Computed values

LDA gives MgO6P2 in C2/m an average ε∞ of 2.860 and a n_avg (long-wavelength limit, mean over directions) of 1.691. When MgO6P2 (amorphous) is measured, the refractive index is 1.4974 (at 546.1 nm).